Calculated properties

| Formula | Symmetry | System | Method | Remark | Result |
|---|---|---|---|---|---|
| SiMe3(NHSiMe3) adsorbed on Si(100)-(2×1), with one OH and one H on each dimer, and every OH on the same side of the row | - | coverage 0.85 per nm², intact | r2SCAN+rVV10 | - | net Bader charge on the adsorbate 0.05 e; vacuum level shift on adsorption -0.21 eV |
| Fe_5 cluster on monolayer MoS₂ | - | most favorable adsorption geometry found, cluster unreacted with the surface | rev-vdW-DF2 | the same calculation in r2SCAN+rVV10 missed its lab check; rests on an intact structure that is metastable against reacting with the surface | binding energy per atom against isolated adatoms (positive if bound) 0.85 eV; energy to detach one atom as an isolated adatom 1.15 eV; energy per atom relative to the bulk metal 1.90 eV; binding energy per atom against free atoms (positive if bound) 3.13 eV; energy to split into adsorbed clusters of 3 and 2 atoms 2.26 eV |
| Al₂Lu | Fd-3m | random substitution of lutetium by aluminum, mean over directions with stationary atoms, defect-to-lattice-site ratio 5.9:100, or 18% of the lutetium positions | PBEsol + Kubo-Greenwood | not checked against measurements | residual resistivity 66.7 μΩ cm; residual resistivity per defect concentration 11 μΩ cm per % of sites |
| Zn-doped wurtzite AlN with 12.5% cation substitution and compensating N vacancies on 4.17% of N sites | - | fully relaxed, single Al₄₂Zn₆N₄₆ SQS | r2SCAN+rVV10 | - | effective coordination number of Al 3.9; mean bond length of Al 1.886 Å; effective coordination number of Zn 3.1; mean bond length of Zn 1.960 Å; effective coordination number of N 4.0; mean bond length of N 1.893 Å |
| amorphous In-Ga oxide (In:Ga = 1:1) | - | H atom (neighbours Ga at 1.92 Å (which has 4 O); nearest O at 2.11 and 2.18 Å) with the most spin in its sphere at interstitial H (charge 0; as H on metal; nearest metals Ga at 1.9 Å, Ga at 2.5 Å, In at 2.7 Å, Ga at 2.7 Å and In at 2.7 Å) | LAK on r2SCAN geometries | a learned potential made the glass; this form is never the stable one in HSE06 | net s spin on the atom (in its PAW sphere) 0.299 electrons |
| gaseous InO | - | name: indium monoxide | ωB97X-D3(BJ) | - | In-O distance 2.079 Å |
| beta-Si3N4 | P63/m | Pt on Si's site, in its lowest form at each charge | r2SCAN | not checked against measurements | transition level above valence band (0/-1) 1.58 eV; pressure coefficient of the transition level's height above the valence band (0/-1) 12 meV/GPa; pressure coefficient of the transition level's depth below the conduction band (0/-1) 2 meV/GPa |
| clean Si(001)-2×1, with its top layer of P | - | neutral Sn atom on Si's site, in-plane supercell area of 2.36 nm² | RPBE//r2SCAN+rVV10 | r2SCAN+rVV10 missed its lab check; includes a rearrangement of the surface | segregation energy from the ninth atomic layer to the third atomic layer (under a dimer row) (negative if favourable) 0.36 eV |